Simulation summary

[r2SCAN+rVV10] K2SnTe4Zn in I-42m: K0 = 22 GPa
[r2SCAN+rVV10] H3O6P2Rb in P-1: K0 = 25 GPa
[DFT (r2SCAN)] MnSiV6 in Pm-3: K0 = 172 GPa
[DFT (r2SCAN)] NZr3 in P6322: K0 = 142 GPa